Simulation summary

r2SCAN run on Ag₃Au₂Zn₄ in C2/m finished: nearest-neighbour bond length d(Ag–Zn) = 2.68 Å, nearest-neighbour bond length d(Au–Zn) = 2.69 Å
r2SCAN+rVV10 run on AgTe in C2/m finished: minimum Te–Te interatomic distance = 2.91 Å, nearest-neighbour bond length d(Ag–Te) = 2.94 Å
r2SCAN run on C36 Laves phase TaCo₂ finished: minimum Co–Co interatomic distance = 2.35 Å, nearest-neighbour bond length d(Ta–Co) = 2.78 Å
r2SCAN run on Hf5FeSb2 in I4/mcm finished: minimum Fe–Fe interatomic distance = 2.75 Å, minimum Hf–Hf interatomic distance = 2.75 Å, nearest-neighbour bond length d(Hf–Fe) = 2.76 Å, nearest-neighbour bond length d(Hf–Sb) = 2.88 Å
r2SCAN run on Zr₂CTe in R3m finished: nearest-neighbour bond length d(Zr–C) = 2.33 Å, nearest-neighbour bond length d(Zr–Te) = 2.95 Å
r2SCAN run on LaFeN3 in P21/m finished: minimum N–N interatomic distance = 1.26 Å, nearest-neighbour bond length d(Fe–N) = 1.78 Å, nearest-neighbour bond length d(La–N) = 2.50 Å
r2SCAN run on CaPt₃B in P4mm finished: nearest-neighbour bond length d(Pt–B) = 2.03 Å, nearest-neighbour bond length d(Ca–Pt) = 2.87 Å
r2SCAN run on Zr₆MoSb₂ in P6̄2m finished: nearest-neighbour bond length d(Zr–Mo) = 2.69 Å, nearest-neighbour bond length d(Zr–Sb) = 3.01 Å
r2SCAN run on YSi₃ in I4/mmm finished: minimum Si–Si interatomic distance = 2.40 Å, nearest-neighbour bond length d(Y–Si) = 2.98 Å
r2SCAN+rVV10 run on C₁₈H₁₂ClN₂O₂Rh in P1̄ finished: nearest-neighbour bond length d(H–C) = 1.08 Å, nearest-neighbour bond length d(C–O) = 1.14 Å, minimum C–C interatomic distance = 1.22 Å, nearest-neighbour bond length d(N–C) = 1.34 Å, nearest-neighbour bond length d(Rh–C) = 1.82 Å, nearest-neighbour bond length d(Rh–Cl) = 2.39 Å
r2SCAN+rVV10 run on RhAuSb₆ in C2/m finished: nearest-neighbour bond length d(Rh–Sb) = 2.62 Å, nearest-neighbour bond length d(Au–Sb) = 2.74 Å
r2SCAN run on Sc₂MgNb in P4/mmm finished: minimum Mg–Mg interatomic distance = 3.04 Å, minimum Nb–Nb interatomic distance = 3.04 Å, minimum Sc–Sc interatomic distance = 3.04 Å
r2SCAN run on PdAl in R-3 finished: nearest-neighbour bond length d(Pd–Al) = 2.58 Å
r2SCAN run on La₂ScAu₃Al₄ in P4̄m2 finished: nearest-neighbour bond length d(Au–Al) = 2.55 Å, nearest-neighbour bond length d(Sc–Al) = 2.79 Å, nearest-neighbour bond length d(La–Al) = 3.31 Å
r2SCAN+rVV10 run on CsRbCuAs in Ama2 finished: nearest-neighbour bond length d(Cu–As) = 2.32 Å, nearest-neighbour bond length d(Rb–Cu) = 3.52 Å, nearest-neighbour bond length d(Cs–Cu) = 3.58 Å
r2SCAN run on La₂Rh₂Zn in C2/c finished: nearest-neighbour bond length d(Rh–Zn) = 2.61 Å, nearest-neighbour bond length d(La–Rh) = 2.88 Å
r2SCAN run on SrAu₆Ge in R3̄m finished: nearest-neighbour bond length d(Au–Ge) = 2.54 Å, nearest-neighbour bond length d(Sr–Au) = 3.36 Å
r2SCAN run on Ba₂₀PtRu₁₁O₄₈ in Pm finished: nearest-neighbour bond length d(Ru–O) = 1.86 Å, nearest-neighbour bond length d(Pt–O) = 2.01 Å, nearest-neighbour bond length d(Ba–O) = 2.51 Å
r2SCAN run on Cu₅ZnGa₂ in I4/mmm finished: minimum Cu–Cu interatomic distance = 2.56 Å, nearest-neighbour bond length d(Cu–Ga) = 2.56 Å, nearest-neighbour bond length d(Cu–Zn) = 2.56 Å
r2SCAN+U run on K₃NpPu₂O₉ in Cm finished: nearest-neighbour bond length d(Np–O) = 2.05 Å, nearest-neighbour bond length d(Pu–O) = 2.09 Å, nearest-neighbour bond length d(K–O) = 3.01 Å
r2SCAN+rVV10 run on Ba3Ag2As4 in C2/m finished: nearest-neighbour bond length d(Ag–As) = 2.57 Å, minimum As–As interatomic distance = 2.57 Å, nearest-neighbour bond length d(Ba–As) = 3.35 Å
r2SCAN run on B2 ScCd finished: nearest-neighbour bond length d(Sc–Cd) = 3.05 Å
r2SCAN run on TaZn₃ in Pm3̄m finished: nearest-neighbour bond length d(Ta–Zn) = 2.75 Å
r2SCAN+U run on K₂UI₅ in Pnma finished: nearest-neighbour bond length d(U–I) = 3.20 Å, nearest-neighbour bond length d(K–I) = 3.60 Å